Calculated properties

Compound; System; Method; Remark; Result
amorphous Ga2O3; Ga atom (bonded to 5 O at 1.84 to 2.04 Å), defect-free, quenched sample 8; r2SCAN with semicore states; "such values missed their lab check; a learned potential made the glass"; quadrupole coupling C_Q of ⁷¹Ga 24.6 MHz
a-In–Ga–Zn–O with cation ratio In:Ga:Zn = 1:2:1; "Ga atom (with a share of the trapped electrons; neighbours O at 1.88, 1.90 and 1.93 Å; nearest metal In at 2.70 Å; 1.42 Å from the defect) at an O vacancy (charge 0; the missing O was bonded to 1 In and 3 Ga; nearest metals Ga at 1.4 Å, In at 2.0 Å, Ga at 2.3 Å, Ga at 2.6 Å and Ga at 3.5 Å)"; HSE06 on r2SCAN geometries; "such values missed their lab check; a learned potential made the glass"; "quadrupole coupling C_Q of ⁷¹Ga 15.6 MHz; field-gradient asymmetry η 0.48"
a-In-Ga-O (cation ratio In:Ga = 1:5); Ga atom (bonded to 5 O at 1.84 to 2.05 Å), quenched, defect-free, sample ID 3; LAK on r2SCAN geometries; "such values missed their lab check; a learned potential made the glass"; quadrupole coupling C_Q of ⁷¹Ga -19.7 MHz
amorphous In-Ga oxide (In:Ga = 1:2); "Ga atom (bonded to 5 O; 3.92 Å from the defect) at an O vacancy (charge 0; the missing O was bonded to 2 In and 1 Ga; nearest metals In at 1.8 Å, Ga at 1.8 Å, In at 2.5 Å, Ga at 3.6 Å and Ga at 3.6 Å)"; LAK on r2SCAN geometries; "such values missed their lab check; a learned potential made the glass"; quadrupole coupling C_Q of ⁷¹Ga 16.8 MHz
a-Ga-Zn-O (cation ratio Ga:Zn = 5:1); "Ga atom (bonded to 4 O; 3.85 Å from the defect) at an O vacancy holding two H (charge +2; as one H on metal and a hydroxyl; the missing O was bonded to 2 Ga and 1 Zn; nearest metals Ga at 1.8 Å, Ga at 2.1 Å, Zn at 2.5 Å, Ga at 2.9 Å and Ga at 3.1 Å)"; r²SCAN; "such values missed their lab check; a learned potential made the glass"; "quadrupole coupling C_Q of ⁷¹Ga 32.5 MHz; field-gradient asymmetry η 0.61"
a-Ga-Zn-O (cation ratio Ga:Zn = 1:1); "Ga atom (bonded to 4 O; to 5 O without the defect; 3.20 Å from the defect) at interstitial H (charge -1; as H on metal; nearest metals Zn at 1.6 Å, Zn at 1.8 Å, Ga at 3.1 Å, Ga at 3.2 Å and Zn at 3.3 Å)"; HSE06 on r2SCAN geometries; "such values missed their lab check; a learned potential made the glass; usually not the lowest form at this charge"; quadrupole coupling C_Q of ⁷¹Ga 35.9 MHz
amorphous In-Ga-Zn oxide (In:Ga:Zn = 2:3:1); "Ga atom (bonded to 5 O; 3.02 Å from the defect) at interstitial H (charge -1; as H on metal; nearest metals Ga at 1.7 Å, In at 1.9 Å, Ga at 2.8 Å, Ga at 3.0 Å and Ga at 3.0 Å)"; HSE06 on r2SCAN geometries; "such values missed their lab check; a learned potential made the glass; usually not the lowest form at this charge"; quadrupole coupling C_Q of ⁷¹Ga -17.2 MHz
a-Ga-Zn-O (cation ratio Ga:Zn = 2:1); "Ga atom (bonded to 4 O; 3.88 Å from the defect) at interstitial H (charge +1; as a hydroxyl; nearest metals Ga at 2.3 Å, Ga at 2.6 Å, Ga at 2.7 Å, Ga at 3.1 Å and Ga at 3.3 Å)"; HSE06 on r2SCAN geometries; "such values missed their lab check; a learned potential made the glass; includes a lasting rearrangement of the glass"; quadrupole coupling C_Q of ⁷¹Ga 11.4 MHz